Task: estimate the r2SCAN+rVV10 result for a structurally rearranged OH-functionalized amorphous Al2O3 surface following OH-to-Cl ligand exchange at 3.6 nm⁻² (cell area 1.11 nm²) (remark: a rebuilt layer, which a real surface needn't reach; one patch of a glass that a learned potential made).
Answer: energy of the highest occupied electronic state in the slab's upper half, with the vacuum level at zero -7.79 eV and lowest unoccupied eigenvalue of the upper half of the slab, aligned to the vacuum level -3.09 eV

Q: What does HSE06 give for the H interstitial at SiO2/polar GaN interfaces (4.8 Å into GaN from interface 2, N face (000-1) of GaN against SiO2, bonded to 1 N at charge +1 and to 3 Ga at charge -1) (remark: one site in one model; this method missed its lab check)?
A: The effective electron correlation energy, U_eff, of the defect in charge state 0 is -1.71 eV.

Task: estimate the r²SCAN result for an In atom (neighbours O at 2.06, 2.11, 2.16, 2.17 and 2.33 Å; nearest metal Ga at 3.11 Å; 4.69 Å from the defect) at an O vacancy holding one H (charge 0; as H on metal; the missing O was bonded to 2 Ga and 2 Zn; nearest metals Zn at 2.0 Å, Zn at 2.1 Å, Ga at 2.1 Å, Ga at 2.3 Å and Zn at 3.1 Å) in amorphous oxide with a metal composition of In:Ga:Zn = 1:3:6 (remark: not checked against measurements; a learned potential made the glass; this method's Ga and In couplings were 30 to 70% too small in two measured radicals; the isotropic part lacks core polarization; this form is never the stable one in HSE06).
Answer: isotropic part of the ¹¹⁵In hyperfine tensor 108 MHz, ¹¹⁵In HFCC (smallest-magnitude principal component) 104 MHz, second-strongest principal hyperfine coupling to the indium-115 nucleus 104 MHz and ¹¹⁵In HFCC (largest-magnitude principal component) 115 MHz

Q: What does LDA give for Pca2₁ HfO2 with 6.25% Nd on cation sites, compensated by vacancies on 1.56% of O sites (+2% biaxially strained (111) film, disorder represented by a single Hf30Nd2O63 SQS, concerted polarization flip, polar and spacer layers exchanging roles) (remark: not checked against measurements)?
A: The energy of the switched state relative to the initial state, with the dopant sites unchanged is 15.2 meV per formula unit and the c-axis spontaneous polarization, half the polarization change on switching is 42.2 μC/cm2.

Q: What does HSE06 on r2SCAN geometries give for an O atom (bonded to 3 In and 1 Ga; 3.03 Å from the defect) at an O vacancy (charge +2; the missing O was bonded to 2 In and 1 Ga; nearest metals Ga at 2.1 Å, In at 2.5 Å, In at 2.7 Å, In at 3.1 Å and In at 3.2 Å) in amorphous oxide of In and Ga in the atomic ratio 3:1 (remark: such values missed their lab check; a learned potential made the glass)?
A: The nuclear quadrupole coupling constant C_Q of ¹⁷O is 2.24 MHz.

Task: estimate the PW6B95-D3(BJ)//ωB97X-D3(BJ) result for the gas-phase reaction Ti(CH3O)Cl3 + CH3OH → Ti(CH3O)2Cl2 + HCl (remark: the same calculation in ωB97M-V missed its lab check on activation energies).
Answer: enthalpy of activation at 298 K (singlet pathway, from separated reactants) 20.0 kJ mol⁻¹

Q: What does rev-vdW-DF2 give for C2H6 adsorbed on the Al/Cu-terminated (101) surface of θ-CuAl2 (remark: this method missed its lab check)?
A: The E_ads (negative if bound) is -0.20 eV and the E_form using CH4 gas and H2 gas as references is 0.51 eV.

Task: estimate the optB88-vdW on rev-vdW-DF2 geometries result for an ordered monolayer of C6H6O (R-OH → RO* + ½ H2, R = phenyl) on pristine (110) face of RuAl (areal density 3.19 nm⁻², 2-molecule supercell) (remark: this kind of calculation missed its lab check; r2SCAN+rVV10's magnetism here may be an artefact; such changes were mostly too negative; noisy by about 0.05 eV; a ring has leant over, and binds through its carbons).
Answer: change in work function after coating (Δφ) -1.23 eV

Q: What does r2SCAN+rVV10 give for a bilayer of GaSe-type Ga2SSe (Se-Ga-Ga-S from the bottom) on SnS2 midway between AbC AbbA and AbC BccB stacking (anion positions in capital letters, lowest plane first, strained to remove the lattice mismatch) (remark: not checked against measurements)?
A: The energy relative to AbC AbbA stacking is 13.25 meV per unit cell, the spacing of the atomic planes bounding the van der Waals gap is 3.313 Å and the electrostatic potential jump from the vacuum below to the vacuum above is -173.9 mV.

Task: estimate the PBE0-D3(BJ)/SMD//B3LYP-D4 result for the aqueous cleavage of the Si-O bond of Si(OH)3-OSi(NH2)3 (a cluster model of silicon oxynitride) by HF with H3O⁺ (3 further explicit waters, etchant at 1 mol/L, its parts already together, associative path) (remark: this method missed its lab check).
Answer: Gibbs energy of activation at 25 °C taken as the largest increase from the reactants or any preceding minimum 42.4 kJ mol⁻¹ and log10 of the Eyring rate constant per bond (s⁻¹) at 25 °C and 1 M preassociated etchant 5.4

Q: What does ωB97M-V/C-PCM//B3LYP-D4 give for the aqueous reaction HF + H12OSi6 (SMILES O[SiH]1[SiH2][SiH2][SiH2][SiH2][SiH2]1) → SiHF(OH)(SiH2SiH2SiH2SiH2SiH3) (1 M undissociated species in pure water, implicit solvent only) (remark: checked against only a few measurements)?
A: The ΔG at 25 °C is -108.6 kJ mol⁻¹.

Task: estimate the HISS result for the vacancy-carbon pair (VN–CSi) in β-Si3N4 (N site type: 3 × Si at mean 1.74 Å, spin polarization 0 μB at q = -1 and 1 μB at q = -2, metastable minimum used for q = -2).
Answer: mass-weighted structural difference ΔQ = (Σ m_i ΔR_i²)^½ between charge states -1 and -2 1.81 amu^½ Å and maximum atomic displacement between charge states -1 and -2 0.24 Å

Task: estimate the HSE06 result for F on O's site next to S on O's site in monoclinic HfO2 (P21/c) (charge 0, spin 1/2, on the O site with 3 Hf at a mean 2.08 Å and the O site with 3 Hf at a mean 2.08 Å, about C1 symmetry, nucleus: Hf with 5 O at 2.12 to 2.20 Å, 1 F at 2.30 Å and 1 S at 2.40 Å, with the most spin) (remark: this charge is never the stable one).
Answer: ∫(ρ↑ − ρ↓) dV over the atom's Voronoi cell 0.368 electrons, s-projected spin magnetization within the atom's PAW sphere 0.002 electrons, p-orbital spin population in the atom's PAW sphere 0.003 electrons and d-projected spin magnetization within the atom's PAW sphere 0.335 electrons

Q: What does r2SCAN with HSE06 band edges give for Nb on B's site in Al7BN8 (Cm) (an ordered alloy) (remark: less sure for a partly filled d or f shell; the host's gap may be too narrow)?
A: The ε(+/2+) − E_v is 2.60 eV, the E_c − ε(+/2+) is 2.49 eV, the ε(0/+) − E_v is 3.23 eV and the E_c − ε(0/+) is 1.86 eV.

Q: What does PW6B95-D3(BJ)//ωB97X-D3(BJ) give for gaseous Mo(N(CH3)2)Br3 (remark: the singlet is spin-contaminated, so the true gap may be twice this)?
A: The singlet–triplet energy difference (singlet minus triplet) is 26.3 kJ mol⁻¹.

Q: What does PBE0-D3(BJ)/SMD//B3LYP-D4 with 12 explicit outer waters give for the reaction [Sr(C4H5O6)(H2O)7]⁺ ⇌ [Sr(C4H4O6)(H2O)6] + H2O + H⁺ in aqueous solution (ligand, in any protonation state: L-tartrate) (remark: the same calculation in ωB97M-V/SMD missed its lab check; the method's mean absolute error on like measurements is 2.2 log units)?
A: The −log₁₀ K_a (T = 25 °C) is 3.0.

Task: estimate the PBEsol on r2SCAN geometries result for beryllium at an interstitial site (Be_i) in Nb (Im-3m, No. 229) (remark: not checked against measurements).
Answer: E_sol(Be) vs. bulk Be 2.25 eV

Task: estimate the harmonic transition-state theory on r2SCAN+rVV10//rev-vdW-DF2 result for the reaction HCl* → Cl* + H* on Ni-terminated δ-Ni2Si(100) (axes b < a < c) precovered with 5.7 Cl per nm² (A = 1.05 nm²) (remark: the same calculation in rev-vdW-DF2 missed its lab check on clean surfaces' barriers).
Answer: log10 of the backward rate constant in site⁻¹ s⁻¹ at 300 °C and unit coverages 5.9

Task: estimate the HSE06+rVV10 on r2SCAN+rVV10 geometries result for one V atom on free-standing monolayer 1H-MoTe2 with one Te vacancy in the upper face (remark: not checked against measurements; the top is a crossing of two electronic states; assumes that the spin changes freely; leaving the opening costs more).
Answer: energy barrier for passing through the monolayer from its lowest-energy site 2.07 eV

Q: What does r²SCAN give for the vacancy-phosphorus pair (VMo–PS) in 2H-MoS2 (P6_3/mmc, No. 194) (2H, expt. lattice, -3 charge state) (remark: such values missed their lab check, which had only other elements; an unsure alignment)?
A: The initial-state S 2p core-level binding energy shift relative to the pristine crystal for an atom 2.1 Å from the defect center is -0.78 eV, the initial-state chemical shift of the S 2p binding energy with respect to the defect-free host, averaged over 2 atoms located 2.5 Å from the center of the defect is -1.52 eV, the initial-state chemical shift of the Mo 3d binding energy with respect to the defect-free host, averaged over 2 atoms located 2.5 Å from the center of the defect is -1.78 eV, the initial-state chemical shift of the S 2p binding energy with respect to the defect-free host, averaged over 2 atoms located 3.4 Å from the center of the defect is -1.14 eV, the initial-state chemical shift of the Mo 3d binding energy with respect to the defect-free host, averaged over 2 atoms located 3.5 Å from the center of the defect is -1.46 eV and the initial-state chemical shift of the S 2p binding energy with respect to the defect-free host, averaged over 2 atoms located 3.6 Å from the center of the defect is -2.22 eV.

Task: estimate the harmonic transition-state theory on rev-vdW-DF2 result for the reaction Al(CH3)2Cl* → Al(CH3)2* + Cl* on Al/Ir-terminated IrAl(110) precovered with 3.9 Al per nm² (1.02 nm² cell) (remark: this method missed its lab check on clean surfaces' barriers; it may split as it lands; may be too fast, as any rise to the separated fragments isn't counted).
Answer: log₁₀ of the forward rate constant k_f (s⁻¹) at 200 °C 9.4, log₁₀ of the forward rate constant k_f (s⁻¹) at 300 °C 10.1 and log₁₀ of the forward rate constant k_f (s⁻¹) at 400 °C 10.6

Task: estimate the r²SCAN result for Na_Zn at an (a+c)-type threading mixed dislocation in ZnO (P6_3mc, No. 186) (1/3⟨11-23⟩ dislocation on (1-100), line parallel to [0001], energetically preferred core among those found, defect–defect distance along the line 10.4 Å) (remark: this method missed its lab check in Si; may not be converged with the cell's size).
Answer: binding energy to the dislocation (positive = attractive) at a Fermi level 0.11 eV above the VBM 0.89 eV and binding energy to the dislocation (positive = attractive) at a Fermi level 1.19 eV above the VBM 0.70 eV

Task: estimate the DD-RSH-CAM result for selenium-site iodine (ISe) in orthorhombic Sb2Se3 (Pnma, No. 62) (Wyckoff position 4c, coordinated by 3 Sb at an average distance of 2.76 Å) (remark: a lower state may be missing; this method missed its lab check).
Answer: ε(−/+) − E_v 1.19 eV and E_c − ε(−/+) 0.18 eV

Q: What does rev-vdW-DF2 give for the band of the bend of OH bonded to Ga and In (one mode per cell) at the reacting site before the step O-H* + ZnEt2 → O-ZnEt* + C2H6 on amorphous InGaZnO4 with 6.9 OH per nm² (1.2 nm² cell) (remark: such values missed their lab check in r2SCAN+rVV10; one small patch, and a learned potential made the glass)?
A: The harmonic frequency is 799 cm-1.